Computed values

rev-vdW-DF2//r2SCAN+rVV10 gives the reaction AlI* + F* + SiI4(g) → AlI2* + SiFI3(g) at a top Al atom (originally bonded to 3 O and 3 F) on (0001) surface of fluorinated α-Al2O3, 15.3 F atoms/nm² (1.37 nm² surface cell) (remark: not checked against measurements) a reaction energy ΔE for taking up the ligand of 1.11 eV.

HSE06-D3(BJ)//r2SCAN+rVV10 predicts that the reaction Ni(PF3)* + PF3(g) → Ni(PF3)2* at a top Ni atom (originally bonded to 5 Cl) on (10-14) surface of NiCl2 (1.44 nm² surface cell) (remark: not checked against measurements; another spin state is close in energy) has a reaction energy ΔE for taking up the ligand of 0.54 eV.